DFT results

[r²SCAN+rVV10] clean molybdenum (110) surface, reaction Hf(MeCp)2Me2 → Hf(MeCp)Me2* + MeCp* (Hf(MeCp)2Me2 = dimethylbis(methylcyclopentadienyl)hafnium), 1.12 nm² periodic slab model (remark: crowded by its periodic images; the saddle covers only part of the step; the saddle may be that of another motion): q_Bader of the reacting Hf atom at the transition state = 1.72 e
[rev-vdW-DF2//r²SCAN+rVV10] a-HfO2 with an OH site density of 6.7 sites/nm², reaction O-H* + Hf(MeCp)2Me2 → O-Hf(MeCp)Me2* + MeCpH (Hf(MeCp)2Me2 = dimethylbis(methylcyclopentadienyl)hafnium) at a full inhibitor layer of acetylacetone (enol) (bound by Hacac + OH* → C5H7O2* + H2O; 3.3 per nm²), 1.19 nm² periodic slab model (remark: not checked against measurements; from a constrained structure, not a true saddle; one patch of a glass that a learned potential made): apparent barrier (transition state vs. separated reactants) = 4.27 eV, activation barrier from the adsorbed state = 4.91 eV, ΔETS, inhibited minus uninhibited surface, each at its best site = 4.14 eV
[ωB97M-V//r²SCAN+rVV10] β-Si3N4(0001) with 6.0 OH and 6.0 NH per nm², carrying the product of O-H* + Mo(NtBu)2(NMe2)2 → O-Mo(NtBu)2(NMe2)* + HNMe2, reaction Mo(NtBu)2(NMe2)* + H2 → MoH(NtBu)(NHtBu)(NMe2)*, 1.50 nm² cell (remark: not checked against measurements; a lower path may exist; the precursor's own reaction is doubtful; the slab has a lower form): activation barrier from the adsorbed state = 1.70 eV, apparent barrier (transition state vs. separated reactants) = 1.61 eV
[transition-state theory on optB88-vdW//r²SCAN+rVV10] clean cobalt (0001) surface, reaction Ru(acac)2(CO)2 → C12H13O6Ru* + H* (by C-H scission; Ru(acac)2(CO)2 = bis(acetylacetonato)dicarbonylruthenium), supercell area 1.47 nm², p_gas = 10 Pa (remark: r2SCAN+rVV10 missed its lab check on sticking probabilities; a higher saddle may lie on the way; an unconfirmed saddle; crowded by its periodic images; from a constrained structure, not a true saddle; the adsorbed molecule has a nearly broken bond): Arrhenius activation energy Ea with the adsorbed state as initial state, T = 250 °C = 0.25 eV, common logarithm of the forward reaction rate coefficient (per second, from the adsorbed state) at 250 °C = 10.6
[transition-state theory on r²SCAN+rVV10] (110) face of silicon in which every outermost atom carries one hydrogen atom, reaction Ru(dmbd)(CO)3 → Ru(dmbd)(CO)2* + CO (Ru(dmbd)(CO)3 = tricarbonyl(2,3-dimethylbutadiene)ruthenium), supercell area 1.25 nm², p_gas = 10 Pa (remark: this method missed its lab check on sticking probabilities): log10 of the net rate per site in s⁻¹ at 150 °C, ignoring competing reactions = -15.1, log10 of the net rate per site in s⁻¹ at 250 °C, ignoring competing reactions = -12.3, log10 of the net rate per site in s⁻¹ at 350 °C, ignoring competing reactions = -10.4, log10 of the net rate per site in s⁻¹ at 450 °C, ignoring competing reactions = -9.0
[transition-state theory on optB88-vdW//r²SCAN+rVV10] clean ruthenium (0001) surface, reaction Si(OH)(OtBu)3 → C12H27O4Si* + H* (by O-H scission; Si(OH)(OtBu)3 = tris(tert-butoxy)(hydroxy)silane) at a full inhibitor layer of butanethiol (bound by BuSH → C4H9S* + ½ H2; 5.7 per nm²), less one molecule per cell,, supercell area 1.57 nm², p_gas = 10 Pa (remark: not checked against measurements; a structure isn't fully relaxed; a surface atom is drawn up, over an unknown barrier; from a constrained structure, not a true saddle; the inhibitors move aside, over an unknown barrier; with estimated vibrations): Arrhenius activation energy Ea with the adsorbed state as initial state, T = 250 °C = 5.84 eV, common logarithm of the forward reaction rate coefficient (per second, from the adsorbed state) at 250 °C = -42.8, log10 of the reaction probability at 250 °C = -53.5
[r²SCAN+rVV10] hydroxylated monoclinic ZrO2(-111), with 4.5 bridging OH per nm², carrying the product of O-H* + MoO2(acac)2 → O-MoO2(acac)* + Hacac, reaction MoO2(acac)* + H2 → MoHO2* + Hacac, 1.33 nm² periodic slab model: q_Bader of the reacting Mo atom at the transition state = 2.69 e
[rev-vdW-DF2//r²SCAN+rVV10] methylated amorphous SiO2 (a model of SiOCH), with 2.8 Si-CH3 and 1.4 OH per nm², carrying the product of O-H* + Mo(cht)(CO)3 → O-Mo(CO)3(cht·H)*, reaction Mo(CO)3(cht·H)* + H2 → MoH(CO)3* + cht·H2, 1.45 nm² periodic slab model (remark: not checked against measurements; one patch of a glass that a learned potential made; the precursor's own reaction is doubtful; the slab may have a lower form): energy change of reaction from isolated reactants to adsorbed products = -0.19 eV, reaction energy from the separated reactants to the separated products = 0.79 eV, reaction energy from the separated reactants to the separated products, with the surface annealed = 0.56 eV, gaseous product desorption energy = 0.98 eV